GGA-PBEsol predicts that the tetragonal β-bismuth(III) oxide (001) surface (8.3 Å thin film) has a conduction band minimum below the vacuum level of 4.52 eV. HSE gives C (carbon) (R3̄m) a theoretical energy gap of 0.00 eV. In experiments on C (diamond II, Fd-3m), the band gap is 5.47 eV.